| Compound | Symmetry | System | Functional | Remark | Result | experiment |
|---|---|---|---|---|---|---|
| tetragonal GeSb2S4 | #119 | - | DFT-LDA | - | formation energy from the elements -0.23 eV atom⁻¹ | - |
| tetragonal Ca2VGeO6 | #123 | - | GGA-PBE | - | calculated energy band gap 0.00 eV | - |
| monoclinic Co4Cu | #8 | - | SevenNet-0 (machine-learned potential) | - | formation energy from the elements 0.07 eV atom⁻¹ | - |
| rock-salt TaC | Fm-3m | - | GGA-PBE | - | length of lattice vector a 4.478 angstrom; mass per unit volume 14.27 g/cc; average nearest-neighbor distance ⟨dNN⟩ 2.239 angstrom; shortest center-to-vertex distance in the C coordination polyhedron 2.239 angstrom; first-shell C bond distance (max.) 2.239 angstrom | a = 4.45 Å, density = 14.4 g/cm³ (face-centred cubic, theoretical density) |
| Ta2O5 | Cmmm | +1.5% uniaxial strain along [010], other dimensions held | PBE0@PBE | - | calculated energy band gap 4.67 eV | unstrained Ta2O5 (phase not stated): band gap = 4.0 eV (approximate) |
| orthorhombic ordered PbS0.25Se0.75 | #47 | - | r2SCAN meta-GGA | - | mass per unit volume 7.918 g/cc; average nearest-neighbor distance ⟨dNN⟩ 3.045 angstrom; length of lattice vector a 4.331 angstrom; unit cell dimension b 6.133 angstrom; lattice parameter c 8.667 angstrom; mean bond length between the Pb site and its 6 nearest neighbours 3.065 angstrom | - |
| PtPdSi | F-43m | -1.5% uniaxial strain along [001] | GGA-PBE | - | atomic volume 15.8 Å³ per atom | - |
| monoclinic Zn5Cu3O8 | #8 | at 1 GPa | rev-vdW-DF2 | - | atomic volume 11.8 Å³ per atom | - |
| monoclinic In7N2P3As2 | #8 | -1% biaxial strain in the (010) plane | GFN1-xTB (tight binding) | - | atomic volume 23.2 Å³ per atom | - |
| cubic ordered Ba0.5Sr0.5HfO3 | #225 | - | GGA-PBEsol | - | calculated energy band gap 3.65 eV | - |
| hexagonal MoSeTe | #187 | - | rVV10 | - | atomic volume 23.8 Å³ per atom | - |
| lead(IV) fluoride | - | 2D form | DFT-LDA | - | VBM depth below vacuum 10.84 eV | - |
| spinel MgRh2O4 | Fd-3m | - | GGA-PBEsol | - | calculated minimum direct energy gap 1.044 eV | - |
| TiWAl4 | Amm2 | +2% uniaxial strain along [001], other dimensions held | EAM (force field) | - | strain-induced change in total energy 1.978 meV atom⁻¹; axial stress under uniaxial loading (tensile positive) 1.753 GPa | - |
| cristobalite silicon(IV) oxide | #92 | - | DFT-LDA | - | mass per unit volume 2.359 g/cc; average nearest-neighbor distance ⟨dNN⟩ 1.613 angstrom; length of lattice vector a 4.957 angstrom; lattice parameter c 6.885 angstrom; shortest Si nearest-neighbor distance 1.613 angstrom | density = 2.26 g/cm³ (cristobalite, X-ray density, phase in fly ash sintered at 1200 C, X-ray diffraction), a = 4.978, c = 6.948 Å (α-cristobalite) |
| monoclinic ordered In0.5Ga1.5O3 | #8 | - | revPBE | doubtful: it includes the strain energy of another functional's geometry | formation energy from the elements -1.52 eV atom⁻¹ | - |
| orthorhombic HfGe2SiO8 | #47 | - | GGA-PBE | - | directional harmonic mean hole mass ⟨1/mh*⟩⁻¹ 1.820 m₀ | - |
| TaCoCr | P3m1 | - | MACE-MPA-0 (machine-learned potential) | - | formation energy from the elements 0.15 eV atom⁻¹ | - |
| orthorhombic Ti2WAl5 | #25 | +2% biaxial strain in the (001) plane, other dimensions held | PET-OMat-S (machine-learned potential) | - | strain-induced change in total energy 10.09 meV atom⁻¹; average in-plane stress (σxx + σyy)/2 (tensile > 0) 4.913 GPa | - |
| PbSi4C5 | I-4 | - | GFN1-xTB (tight binding) | - | conduction-band effective mass 0.41 m₀ | - |
| trigonal AsGa3N4 | #156 | - | PET-OMat-S (machine-learned potential) | without LO-TO splitting | highest-frequency Γ mode without LO–TO splitting 602 cm^-1 | - |
| tetragonal ordered AlP0.5Sb0.5 | #115 | - | PET-OMAD-S (machine-learned potential) | without LO-TO splitting | highest-frequency Γ mode without LO–TO splitting 386 cm^-1 | - |
| orthorhombic ordered IrGe0.5Si0.5 | #31 | -3% uniaxial strain along [100], other dimensions held | GGA-PBEsol | - | density of states within about 0.2 eV of the Fermi energy 0.412 states/eV per atom; strain-induced change in total energy 8.649 meV atom⁻¹; axial stress under uniaxial loading (tensile positive) -6.551 GPa | - |
| rhombohedral ordered LiTa0.5Nb0.5O3 | #146 | - | BLYP | - | calculated energy band gap 3.57 eV | - |